| Compound | System | Method | Remark | Result |
|---|---|---|---|---|
| m-hafnium(IV) oxide | Y_Hf–Si_Hf pair, charge -1, atom: O with 1 Si at 1.64 Å, 1 Hf at 2.22 Å and 1 Y at 2.33 Å, 1.6 Å from the defect | r²SCAN | - | Bader charge of O (ground state) -1.50 e; change in the Bader charge of O (from the perfect crystal) -0.21 e |
| hydroxylated α-Al2O3(0001) surface with 5.1 terminal and 5.1 bridging OH groups per nm² | surface O atom (bonded to 2 H and Al; donating an H bond to O; 0.1 Å below the adsorbate-free surface's top heavy atom) beside reacted HBr (split into Br (on Al) and H (on O)), at a coverage of 0.73/nm² | r²SCAN on r²SCAN+rVV10 geometries | other products may be lower | Bader charge of O (ground state) -1.44 e; Bader charge of O (with the core hole, counting its charge) -0.92 e |
| monoclinic gallium sesquioxide | Ti_Ga–C_O pair, charge +1, on the O site with 3 Ga at 1.84 to 1.94 Å and the Ga site with 6 O at 1.94 to 2.07 Å, atom: O with 2 Ga at 1.86 to 2.01 Å and 1 Ti at 1.90 Å, 1.9 Å from the defect | r²SCAN | - | Bader charge of O (ground state) -1.26 e; change in the Bader charge of O (from the perfect crystal) 0.04 e |
| (101) surface of α-cristobalite SiO2 with a single-silanol density of 4.9 nm⁻² | O atom (in C3H9O4Si; bonded to 2 O) of the adsorbed product of the step O-SiHMe(OEt)* + O3 → O-SiH(OEt)(OOOMe)* (earlier: SiHMe(OEt)2 binds at O-H and loses OEt as EtOH), at a coverage of 0.61/nm² | r²SCAN on r²SCAN+rVV10 geometries | the product may have lower forms; less sure, as electrons probably drifted into a level that the hole pulls down | Bader charge of O (with the core hole, counting its charge) 0.01 e; adsorbate's gain of Bader electrons with the core hole (which overstates the charge transfer) 0.08 |